PBEsol gives Si on N's site in BN (F-43m) (charge -1) a nearest-neighbor Si–B distance (4 B atoms) of 1.79 Å and a Si–B stretching force constant for the 4 nearest B neighbors of 26.6 eV/Å².

HSE06 predicts that a Hf atom (bonded to 7 O at 2.03 to 2.28 Å; 6.4 Å into the orthorhombic HfO2 from the interface) in a stack of orthorhombic HfO2(100)/amorphous Al2O3 stack (remark: one small model of the interface) has a ground-state intrinsic atomic orbital (IAO) charge on the hafnium atom of 1.56 e.

LAK on r2SCAN geometries predicts that an O atom (bonded to 3 In and 1 Ga at 1.97 to 2.26 Å) in In-Ga-Zn oxide (amorphous, 10:1:1 metal atomic ratio) (defect-free, melt-quenched sample 3) (remark: such values missed their lab check; a learned potential made the glass) has a ¹⁷O QCC (C_Q) of 1.53 MHz.

rev-vdW-DF2 gives an adlayer of PF3 on Co/Si-terminated CoSi(100) (1.17 nm² cell) (remark: at best metastable in rev-vdW-DF2; a forced packing, past saturation) a work function at a coverage of 6.0 per nm² of 5.58 eV and a mean Bader charge per adsorbate at 6.0 per nm² of -0.05 e.